DFT results

1. Ca2Sc2O5 (space group Cmcm): r2SCAN+rVV10 net moment 0.00 μB per atom